Calculated properties

[r2SCAN meta-GGA] Hf2TiNi2Pd2As4 (Pm) (remark: metallic, and in good metals electrons carry most of the heat): bulk over shear modulus = 2.34, longitudinal sound speed = 4.87 km/s, transverse sound speed = 2.54 km/s, mean sound speed = 2.84 km/s, Debye temperature = 333 K, minimum lattice thermal conductivity = 0.85 W/(m K)
[r2SCAN meta-GGA] Ti6Sn2C (Fm-3m), 119Sn nuclear gamma resonance (NGR) spectrum: isomer shift against CaSnO3 or SnO2 (Sn) = 1.49 mm/s, quadrupole splitting (Sn) = 0.00 mm/s
[r2SCAN+rVV10] CsTl(SeH)2 (I4/m): field gradient Vzz (H) = 1.56 ×10²¹ V/m², field gradient's asymmetry (H) = 0.01, quadrupole coupling size (H) = 0.108 MHz, highest NQR line (H) = 0.081 MHz, field gradient Vzz (Se) = 37.2 ×10²¹ V/m², field gradient's asymmetry (Se) = 0.03
[r2SCAN+rVV10] ScZrTe3 (C2/m): nearest neighbours (Zr–Te) = 2.88 Å, nearest neighbours (Sc–Te) = 2.89 Å
[r2SCAN meta-GGA] Ni2VGe (P2_1/m) (remark: metallic, and in good metals electrons carry most of the heat): bulk over shear modulus = 2.68, longitudinal sound speed = 5.41 km/s, transverse sound speed = 2.70 km/s, mean sound speed = 3.03 km/s, Debye temperature = 390 K, minimum lattice thermal conductivity = 1.1 W/(m K)
[r2SCAN meta-GGA] LaTiPd6 (P4/mmm): electrons per atom (filled shells, Pd 4d) = 9.3, band centre from the Fermi level (filled shells, Pd 4d) = -3.08 eV
[r2SCAN meta-GGA] ZrNiSi2 (Immm): calculated band gap = 0.00 eV
[r2SCAN meta-GGA] HgHfGeO5 (C2/c): hole mass (at 5° from the normal to the bc plane) = 2.2 m_e, hole mass (along b) = 4.2 m_e, hole mass (at 5° from c) = 8.0 m_e